Computed values

cubic copper in Fm-3m, W solute atom at the (111) surface, stepped (557) surface, no reconstruction, close-packed A steps separated by 12.4 Å terraces, one topmost-layer Cu replaced by W every 7.6 Å along the bottom of the step; GGA-PBEsol (remark: converged only to about 0.04 eV); ΔΦ relative to the clean surface: 0.14 eV
hexagonal ruthenium metal in P63/mmc, atomic fluorine adsorbed on the (0001) surface, unreconstructed vicinal (01-19) surface, close-packed B steps (triangular microfacet) alternating with A steps, mean terrace width 10.5 Å, F adsorbed in an fcc hollow site at the terrace center, bound to 3 terrace Ru atoms, one F per 8.1 Å of step length; GGA-PBEsol (remark: converged only to about 0.04 eV); ΔΦ relative to the clean surface: 0.07 eV